At the rev-vdW-DF2//r2SCAN+rVV10 level, F/Rh(111) with 12.1 F atoms nm⁻² adsorbed on the originally clean surface (surface unit cell of 0.75 nm²) (remark: a rebuilt layer, which a real surface needn't reach; r2SCAN+rVV10 missed its lab check on level shifts; r2SCAN+rVV10's magnetism here may be an artefact) shows a work function of 6.72 eV and a work function shift with respect to the unmodified surface of 1.28 eV.